According to DD-PBE0 on HSE06 geometries, the vacancy–W complex (VO–WHf) in m-hafnium oxide (charge +2, spin 1, on the O site with 3 Hf at a mean 2.08 Å, about C1 symmetry, nucleus: Hf with 7 O at 2.04 to 2.23 Å, 3.37 Å from the atom with the most spin) (remark: hardly checked against measurements for such a metal; the isotropic part lacks core polarization) has an isotropic component of the ¹⁷⁷Hf hyperfine tensor of 13.8 MHz and a ¹⁷⁷Hf anisotropic hyperfine parameter b (A∥ = a + 2b) of 0.47 MHz. According to HSE06 hybrid DFT, the H–Y complex (Hᵢ–Y_Zr) in HZO (HfZrO₄) [#7] (polar orthorhombic phase, Hf and Zr in alternate (001) planes, charge +1, spin 1/2, about C1 symmetry, nucleus: Hf with 7 O at 2.05 to 2.22 Å, 2.15 Å from the atom with the most spin) (remark: a lower, rearranged state exists; the isotropic part lacks core polarization) has an isotropic component of the ¹⁷⁷Hf hyperfine tensor of -22.1 MHz and a ¹⁷⁷Hf anisotropic hyperfine parameter b (A∥ = a + 2b) of 0.72 MHz.